First-principles data

With r2SCAN+rVV10, we obtain for the reaction Na-O + HF → Na-F + H-O of one molecule with one Na-O bond in Na2Si2O5 (amorphous) (representative site with a 2.23 Å Na–O bond, target Na bound to 5 O, leaving O bound to 1 Si and 3 Na inclined at 97°, 97° and 134° to the bond, post-reaction) (remark: a learned potential made the glass; other bonds change too; the molecule falls apart with no barrier; the attacked bond doesn't fully break) a distance from the attacked Na to the leaving O of 2.34 Å, a distance from the attacked Na to the molecule's F of 2.30 Å, a distance from the molecule's F to the transferred H of 1.28 Å and a distance from the leaving O to the transferred H of 1.09 Å.